Calculated properties

Ga2Al2In3P7 (Imm2); DFT (PBEsol); Vickers hardness (empirical estimate) 6.136 GPa; longitudinal speed of sound in a polycrystal 5.715 km/s; transverse speed of sound in a polycrystal 3.182 km/s; elastic Debye temperature 374.8 K
NbZrAs (#139); DFT (PBEsol); lowest optical phonon at the zone centre (negative if imaginary) 112.9 cm⁻¹
Be2CuAlS4 (I-42m); PBEsol+D3 (remark: doubtful); hole mass (harmonic mean over directions) 1.107 m_e
AlZr4C2Sb (#187); mBEEF; formation energy -0.84 eV per atom